Within DFT (PBEsol), lanthanum platinum aluminum germanide (La2Pt4AlGe3) (P-4m2) is found to have an electronic density of states near the Fermi level (within about 0.4 eV) of 0.570 states/eV per atom.
The (010) surface of Sc6PtCu5 (Cmmm) (6.8 Å film) was studied in rMS-RPBEl, where its E_vac − EF equals 3.35 eV.
Within WC, Au substituting for Cd (site 2 of 2) in Cd2InAl3O8 (Cm) (1 in 4) is found to have a total magnetization of the cell of 1 μ_B and a maximum atom-resolved spin moment of 0.257 μ_B.
Within r2SCAN+D3(BJ), a neutral zirconium antisite on the selenium site (Zr_{Se}) (4-fold site) in scandium zirconium selenide (ScZr4Se8) (R-3m) (26-atom supercell, referenced to the pure elements) is found to have a defect formation enthalpy ΔHf of 3.80 eV.
The (11-20) facet of ytterbium copper antimonide (YbCuSb) (P63mc) (thickness t = 8.9 Å) was studied in DFT (r2SCAN) (remark: 4f levels left out), where its VBM depth below vacuum equals 3.56 eV.
Within DFT (r2SCAN), a neutral arsenic vacancy (V_{As}) (site 4 of 4) in Ga6NAs4Sb (Cm) (calculated in a cell of 36 atoms) is found to have an electronic density of states near the Fermi level (within about 0.4 eV) of 0.125 states/eV per atom.
A tin atom occupying a germanium lattice site (Sn_{Ge}) in beta-MoGe2 (1/18 substitution) was studied in DFT (r2SCAN), where its substitution energy equals 0.80 eV.
an intermetallic Ta5W4Zn(1 0 1) slab (P4/mmm) (thickness t = 9.5 Å) was studied in r2SCAN+SOC, where its computed band gap Eg equals 0.00 eV.
intermetallic Ca2Cu2Sn (C2/c) was studied in DFT (PBEsol), where its Debye temperature ΘD from the average sound velocity equals 282.2 K.
Ni4Pd (Immm) was studied in MACE-MPA-0 (machine-learned potential), where its atomic volume equals 11.9 Å³ per atom.
Within HSE12s, AgZn4 (C2/m) is found to have an electronic density of states near the Fermi level (within about 0.2 eV) of 0.241 states/eV per atom.
A neutral magnesium vacancy (V_{Mg}) in intermetallic Ca2Mg3Ga (R-3m) (24-atom supercell, referenced to the pure elements) was studied in hybrid DFT (HSE06) (remark: doubtful: it includes the strain energy of another functional's geometry), where its defect formation enthalpy ΔHf equals 0.93 eV.